DFT (PBEsol) run on isolated Mo adatom on C11b-phase MoSi2(110) with Mo/Si termination, bulk-terminated surface (remark: not checked against measurements; its lowest form is Mo on Si's site plus Si adatom; this ideal face wouldn't be stable in equilibrium; may not be converged with the cell's size) finished: effective formation energy at 300 °C relative to the stoichiometric bulk crystal = 2.04 eV